Task: estimate the r²SCAN+rVV10 result for a regular Sn-Al bond with added 2 H near the interface of amorphous Al2O3 on SnO(001) (0.7 Å into the SnO from interface 1) (remark: one site in one model; one charge is only metastable; the passivant doesn't stay bonded at the defect; the defect moves or rebonds away from this site; the same calculation in HSE06 missed its lab check).
Answer: transition level above valence band of SnO (+2/0) 0.77 eV